DFT results

According to HSE06 (relaxed in HSE06), interstitial H in loosely packed, low-density amorphous InGaZnO₄ (5.53 g/cm³) (168-atom sample no. 1) (remark: a learned potential made the glass; the activation energy is too high, to judge by measurements; the highest saddle's energy is only estimated) has a long-range diffusion barrier relative to the most stable site, q = +1 of 1.23 eV. According to r²SCAN+rVV10, the band of the twist of CH2 bonded to C and Si (mixed with the rock of CH3 bonded to C; the lower in wavenumber of 2 such; one mode per cell) at the reacting site after the step O-H* + Si(nPr)Cl3 → O-Si(nPr)Cl2* + HCl on hydroxylated α-cristobalite SiO₂(101) (single silanols, 4.9 OH/nm²) (1.6 nm² cell) (remark: the product may have lower forms) has a share of the assigned vibration in the band of 49 %.